{"formula": "SrSnF6", "sg": "Fm-3m", "xc": "r2SCAN", "remark": "has imaginary modes", "static dielectric constant": 4.3}
{"formula": "half-Heusler ZrIrAs", "xc": "r2SCAN", "static dielectric constant": 22.3}
{"formula": "NaSrP3O9", "sg": "P-1", "xc": "r2SCAN", "static dielectric constant": 5.8}
{"formula": "Mg3Fe3(PO4)4", "sg": "P1", "xc": "r²SCAN+U and HSE06", "static dielectric constant": 5.9}